Calculated properties

DFT (PBEsol) run on SnMnTl₂Te₄ in No. 121 finished: largest local magnetic moment (spin contribution) = 4.086 μB
HSE06 hybrid DFT run on ZnCoO2 in Pmmm finished: largest local magnetic moment (spin contribution) = 2.641 μB